Simulation summary

- vanadium [Im-3m, #229], diffusion of interstitial O, rate-limiting transition state for 3D diffusion, O adjacent to 4 V: r2SCAN (remark: run without spin, though r2SCAN would give the crystal moments) shortest O-V interatomic distance 1.90 Å, d(O–nearest ideal V site) 1.67 Å, O hop length 1.49 Å